compound, space group, case, method, remark, isotropic ⁹¹Zr HFCC [MHz]
HfZrO4, "Pc, monoclinic", "Mn replacing Hf, polar orthorhombic phase, Hf and Zr in alternate (001) planes, charge -1, spin 2, about C1 symmetry, nucleus: Zr with 7 O at 2.04 to 2.25 Å, 3.37 Å from the atom with the most spin", PBEsol on HSE06 geometries, hardly checked against measurements for such a metal; the isotropic part is numerically unsure by about 3 MHz; the isotropic part lacks core polarization, -2.22
monoclinic ZrO2, P21/c, "La on Zr's site next to Ta on Zr's site, charge +1, spin 1/2, about C1 symmetry, nucleus: Zr with 7 O at 2.03 to 2.27 Å, 2.27 Å from the atom with the most spin", r²SCAN on HSE06 geometries, "hardly checked against measurements for such a metal; a lower, rearranged state exists; the isotropic part is numerically unsure by about 3 MHz; the isotropic part lacks core polarization; in a test radical the isotropic part was over 25% off the all-electron value", 4.93